Calculated properties

## Eu(SO₄)(OH) [P2₁/c, #14]
r²SCAN results
bulk modulus: 80 GPa